Simulation summary

| Formula | Symmetry | System | Functional | Remark | Result |
|---|---|---|---|---|---|
| Ge5PbRh8Si2 | Pm | dopants far apart | PBEsol | - | N(E) within ~0.4 eV of E_F 0.464 states/eV per atom; pair binding energy (negative = bound) -0.104 eV |
| rhombohedral Bi2Se3 | - | I(Se) (3-fold site), site fraction 1/21 | SevenNet-0 (machine-learned potential) | doubtful: it includes the strain energy of another functional's geometry | energy of substitution -0.3 eV |